DFT results

When Ir<sub>6</sub>ScYB in F-43m is calculated with PET-OMat-S (machine-learned potential), the formation energy from the elements is -0.69 eV per atom.